First-principles data

We ran r2SCAN on r2SCAN+rVV10 geometries on one triplet O2 molecule in amorphous-phase SnO2 (most stable site in a single supercell, center 1.28 Å from the nearest unperturbed host atom, shortest guest–host distance d(O–O) = 2.34 Å) (remark: not checked against measurements; a learned potential made the glass; bonds of the glass change; the search can miss sites where the gas takes an electron or reacts) and found that its dissolution energy (referenced to the free gas, negative if favorable) is 1.34 eV.